Simulation summary

Q: What does DFT (PBEsol) give for Pt4CuAl3 (100) (Fmmm) (slab thickness = 5.9 Å) (remark: doubtful)?
A: The density of states within about 0.2 eV of the Fermi level is 0.486 states/eV per atom.

Q: What does mBEEF give for Sc5GaTe4 (100) (I4/m) (slab thickness = 9.1 Å)?
A: The density of states within about 0.2 eV of the Fermi level is 0.656 states/eV per atom.